Computed values

1. a shorted capacitor of polar (Pca21) Hf0.5Zr0.5O2 (001) between Ti-ended TiN(111) electrodes, 8 cation planes thick, ordered alloy, rock-salt TiN strained to fit the film, single domain, polarization counted from cubic fluorite, with Al in place of all the outermost cations and 1/2 O removed for each outermost cation at its top interface, polarized toward the top interface, planes counted from the interface that the polarization points away from: r2SCAN+rVV10 (remark: not checked against measurements; an interface reacted) density of states at the Fermi level in cation plane 7 0.023 per eV per cation, density of states at the Fermi level in cation plane 8 0.034 per eV per cation